Calculated properties

VPtSi (F-43m), (110) surface, 8.2 Å film
functional: PET-OMat-S (machine-learned potential)
surface energy: 1.69 J/m²

ordered In0.5Ga0.5S (R3m), nanosheet, 1 monolayer
functional: PBE+D3(BJ)
cleavage energy: 0.30 J/m²

RhRu2 (C2/c), (001) surface plane, d_slab = 8.5 Å
functional: DFT-LDA
work function: 5.43 eV

ordered Sn0.5Si0.5C (P3m1), neutral carbon-on-silicon antisite (C_{Si}) (site 1 of 3), pure-element reservoirs, 36-atom supercell
functional: SevenNet-0 (machine-learned potential)
formation energy: 5.35 eV

Al4O2SeTe, nanosheet
functional: r2SCAN meta-GGA
remark: doubtful
ionization potential: 4.12 eV

NZr (P63/mmc), zirconium-site titanium (Ti_{Zr}), 1 out of 18
functional: optB88-vdW
remark: doubtful: it includes the strain energy of another functional's geometry
substitution energy: 0.56 eV

orthorhombic GeNi (Pnma), (010) surface plane, d_slab = 5.1 Å
functional: RPBE
work function: 4.09 eV

Hf3S6Se2Sn, nanosheet
functional: WC
electron affinity: 6.10 eV

PtAu (R-3m), (10-10) surface, 5.7 Å film
functional: r2SCAN meta-GGA
work function: 5.50 eV

B1 PbSe, (001) surface plane, d_slab = 15.3 Å
functional: PW91
electron affinity: 3.80 eV
experimental value: PbSe (Fm-3m): electron affinity 4.2 eV

NaAuPb (Fmmm)
functional: r2SCAN+rVV10+SOC
density of states within about 0.2 eV of the Fermi level: 0.285 states/eV per atom

AlGeNa (P4/nmm), neutral germanium monovacancy (V_{Ge}), pure-element reservoirs, 24-atom supercell
functional: DFT (PBEsol)
remark: doubtful: it includes the strain energy of another functional's geometry
formation energy: 1.50 eV